r2SCAN meta-GGA gives wurtzite Al0.67Sc0.33N with Si on 2.08% of the cation sites and C on 2.08% of the anion sites (fully relaxed, single Al31Sc16SiCN47 SQS) (remark: not checked against measurements) a lattice constant a of 3.266 Å and a lattice constant c of 5.002 Å.
r²SCAN+rVV10 predicts that tricarbonyl(trimethylenemethane)ruthenium adsorbed on a full inhibitor layer of 2,2,6,6-tetramethyl-3,5-heptanedione (enol) (bound by Hthd → C11H19O2* + ½ H2; 1.9 per nm²), less one molecule per cell, on bare Ru(0001) (1.57 nm² cell) has a shortest distance from the molecule's C to the surface's Ru of 2.40 Å, a height of the precursor's Ru above the undisturbed layer's top heavy atom of -0.7 Å and a net Bader charge of the adsorbed molecule of -0.20 e.
ωB97X-D3(BJ) predicts that vapor-phase SiH2 insertion into a bond of WBr5 producing W(SiH2Br)Br4 (remark: the bond is only partly broken in the product) has a Hirshfeld charge on the W in the product of 0.26 e and a Hirshfeld charge on the Si in the product of 0.21 e.
scalar-relativistic ωB97M-V predicts that an isolated pair of neutral Tc and Sn atoms (lowest electronic state found, spin-unrestricted) (remark: unlike r2SCAN's) has a net number of unpaired spins (1.5 Å apart) of 1 and a net number of unpaired spins (1.6 Å apart) of 1.
transition-state theory on RPBE//r²SCAN+rVV10 predicts that the etch step (*O)3SiF + PF3(g) → (*O)2SiF2 + *OPF2 (PF3 breaking the Si-O back bond) on amorphous SiO2 surface bearing 4.1 OH per square nanometer (1.45 nm² slab cell, reaction at the Si with starting bonds of 1.58 Å to F and 1.60, 1.61 and 1.63 Å to O, of which the 1.63 Å one is cleaved) (remark: r2SCAN+rVV10 missed its lab check on barriers; one patch of a glass that a learned potential made; one site of one small amorphous model; the reference surface relaxed to a lower form; the surface is metastable, as it has a lower form) has a log10 of the rate of crossing the barrier in s⁻¹ (from the gas at 1 Torr, per free site, 25 °C) of -42.6, a log10 of the rate of crossing the barrier in s⁻¹ (from the gas at 1 Torr, per free site, 250 °C) of -24.1 and a log10 of the rate of crossing the barrier in s⁻¹ (from the gas at 1 Torr, per free site, 600 °C) of -14.1.
ωB97M-V/SMD//B3LYP-D4 predicts that the third transition state in the aqueous cleavage of the Si-Si bond of SiF3-SiH3 (a cluster model of silicon) by F⁻ (3 further explicit waters, etchant at 1 mol/L, associative path; at this point: Si-Si breaks and 2 H transfers) has a Si-Si Wiberg bond order (bond to the leaving group) of 0.13, an intrinsic atomic orbital charge on the central Si of 2.03 e and an intrinsic atomic orbital charge on the leaving Si of -0.27 e.
r²SCAN-D4//ωB97X-D3(BJ) gives the post-reaction complex of the abstraction InF3 + SiH3 → InF2 + SiH3F in the gas phase (spin-1/2 state) (remark: not checked against measurements) an enthalpy at 298 K relative to the separated reactants of -237.8 kJ/mol.
ωB97M-V//r²SCAN+rVV10 predicts that the reaction N-H* + SiMe2(NMe2)2 → N-SiMe2(NMe2)* + HNMe2 (first ligand exchange) on β-Si3N4(0001) with 6.0 NH2 and 6.0 NH per nm² (1.50 nm² cell) (remark: r2SCAN+rVV10 missed its lab check on barriers) has an activation barrier (from the adsorbed state) of 1.76 eV, a transition-state energy (relative to the separated reactants) of 1.12 eV, a reverse barrier (from the adsorbed products) of 1.91 eV and an overall barrier (largest rise from any state to a later one, desorption included) of 1.76 eV.
r2SCAN meta-GGA predicts that the polar Pca2₁ phase of Hf0.5Zr0.5O2 with 6.25 cat.% Al and compensating vacancies on 1.56% of O sites (Hf15Zr15Al2O63 SQS (one configuration), (111) film strained biaxially by -1%, collective polarization reversal with role reversal of polar and spacer layers) (remark: the same calculation in r2SCAN+rVV10 missed its lab check; real films switch at far lower fields) has an intrinsic coercive field from the path's steepest slope (forward) of 7.4 MV/cm and an intrinsic coercive field from the path's steepest slope (backward) of 4.7 MV/cm.
RPBE gives L10 TiGa [P4/mmm] (remark: not checked against measurements) a product ρλ of resistivity and mean free path (constant mean free path, along a) of 8.87 ×10⁻¹⁶ Ω m², a product ρλ of resistivity and mean free path (constant mean free path, along c) of 12.6 ×10⁻¹⁶ Ω m² and a product ρλ of resistivity and mean free path (constant mean free path, averaged over directions) of 9.85 ×10⁻¹⁶ Ω m².
ωB97M-V/SMD//B3LYP-D4 with 12 explicit outer waters predicts that the aqueous conversion of [TiO(OH)4]²⁻ to [Ti(H3SiO4)(OH)5]²⁻ by uptake of one neutral H4SiO4 molecule (ligand, in any protonation state: silicate) (remark: not checked against measurements, and ωB97M-V/SMD's mean absolute error on binding constants is 1.8 log units) has a log10 of the equilibrium constant at 25 °C of 3.8 and a standard Gibbs energy of reaction at 25 °C of -21.9 kJ/mol.
r²SCAN-D4//ωB97X-D3(BJ) gives the gas-phase ion-pair formation e⁻ + [AlMe2Cl]2 → AlMe2Cl⁺ + AlMe2Cl⁻ + e⁻ (remark: not checked against measurements) a thermochemical threshold energy at 0 K of 10.12 eV.
r2SCAN meta-GGA predicts that tetragonal CaZn2Ge2 [#139] (after r2SCAN structural relaxation) has a product ρλ of resistivity and mean free path (constant mean free path, along a) of 22.5 ×10⁻¹⁶ Ω m², a product ρλ of resistivity and mean free path (constant mean free path, along c) of 27.2 ×10⁻¹⁶ Ω m² and a product ρλ of resistivity and mean free path (constant mean free path, from the conductivity's mean over directions) of 23.9 ×10⁻¹⁶ Ω m².
LC-ωPBE-D3(BJ)/SMD//B3LYP-D4 with no outer waters predicts that the equilibrium in water between reactants [Au(H2O)2]⁺ + C2H7NO and products [Au(C2H7NO)(H2O)]⁺ + H2O (ligand, in any protonation state: ethanolamine) (remark: the same calculation in ωB97M-V/SMD missed its lab check; the method's mean absolute error on like measurements is 8.8 log units) has a log10 of the binding constant at 25 °C of 14.8.
PW6B95-D3(BJ)//ωB97X-D3(BJ) predicts that the gas-phase reaction Hf(N(CH3)2)3Cp + SiH3NHSiH3 → Hf(N(SiH3)2)(N(CH3)2)2Cp + HN(CH3)2 (second reactant: a molecular model of an imide bridge; surface modeled: silicon nitride) (remark: not checked against measurements) has a reaction enthalpy at 298 K of -42.9 kJ/mol.
B2GP-PLYP-D3(BJ)//ωB97X-D3(BJ) gives the gas-phase dissociative electron attachment e⁻ + AlHMeCl → AlHMe⁻ + Cl (remark: not checked against measurements) a thermochemical threshold energy at 0 K of 4.35 eV.
optB88-vdW//rev-vdW-DF2 gives CH3CH(CH2)CH3* ⟶ CH3CH(CH)CH3* + H* at the Al-terminated (110) facet of γ-phase TiAl (remark: not checked against measurements) a reaction energy (each species adsorbed separately) of -0.39 eV.
GGA-PBEsol predicts that an ordered alloy with beryllium at a site fraction x = 1/16 on the silicon sublattice of silicon [#227] (neutral Si15Be supercell, space group F-43m, uniaxial tension along [111], all other stress components relaxed) has a true tensile stress (at 1% tensile strain) of 1.27 GPa, a true tensile stress (at 2.5% tensile strain) of 2.92 GPa, a true tensile stress (at 5% tensile strain) of 5.55 GPa, a true tensile stress (at 7.5% tensile strain) of 8.77 GPa, a true tensile stress (at 10% tensile strain) of 12.2 GPa and a true tensile stress (at 12.5% tensile strain) of 15.2 GPa.
r²SCAN-D4//ωB97X-D3(BJ) gives electron-impact cracking of As(OH)3 gas to As(OH)2⁺ + OH + 2e⁻ (remark: not checked against measurements) a thermochemical threshold energy at 0 K of 11.34 eV.
rev-vdW-DF2 gives single Zr atom on freestanding pristine monolayer 1H-TaS2 (saddle-point geometry for through-sheet diffusion) a distance from the sheet's mid-plane of 0.58 Å, a Bader charge of Zr of 1.64 e, a Hirshfeld moment of Zr of 0.00 μB, a net spin moment of 0 μB, a shortest Zr-S distance of 2.37 Å and a shortest Zr-Ta distance of 2.85 Å.
a collision-limit estimate on ωB97M(2)//PBE0-D3(BJ) gives the gas-phase reaction TiPhCl3 → TiCl3 + Ph (remark: not checked against measurements) a log10 of an upper bound on the high-pressure rate constant in s⁻¹ (200 °C) of -10.7, a log10 of an upper bound on the high-pressure rate constant in s⁻¹ (300 °C) of -5.5 and a log10 of an upper bound on the high-pressure rate constant in s⁻¹ (400 °C) of -1.9.
ωB97M-V/SMD//B3LYP-D4 gives the conversion of Br2 and InCl2(PH2)(H2O) to PH2Br and InBrCl2(H2O) in an aqueous medium (non-ionized species at 1 mol·L⁻¹ in pure water, solvent not modeled explicitly) (remark: checked against only a few measurements) a Gibbs energy of reaction at 25 °C of -179.2 kJ/mol and an electronic energy of reaction of -182.1 kJ/mol.
r2SCAN meta-GGA predicts that a Ga atom (bonded to 5 O; 3.82 Å from the defect) at interstitial H (charge -1; as a hydroxyl; nearest metals Ga at 2.4 Å, Ga at 2.4 Å, Zn at 2.9 Å, Ga at 2.9 Å and Ga at 3.3 Å) in amorphous gallium zinc oxide with an atomic Ga:Zn ratio of 5:1 (remark: not checked against measurements; a learned potential made the glass; metals trap two of the electrons, and in HSE06 such forms are almost never as stable as charge +1; without the cell's charged background, about 0.2 eV higher per unit of positive charge; with the core hole its sign may differ) has an initial-state Ga 1s binding-energy shift (relative to its element's mean in the defect-free film) of -0.22 eV and an initial-state Ga 1s binding-energy shift (relative to the same atom without the defect) of -0.06 eV.
HSE06 hybrid DFT gives the point defect Ag(i) in diamond (carbon) (at the lowest point of the migration energy curve) (remark: the same calculation in r2SCAN missed its lab check) a relaxation volume (charge +1, Fermi level at the valence band top) of 23.4 Å³ and a relaxation volume (charge +1, Fermi level at the conduction band bottom) of 24.3 Å³.